Q: What does r²SCAN+rVV10 give for Na2TlSbS4 [P-421c]?
A: The mean atomic volume is 24.4 Å³ per atom.